First-principles data

## monoclinic Co3NiGe4 (Pm)
MACE-MPA-0 (machine-learned potential) results
atomic volume: 13.4 Å^3/atom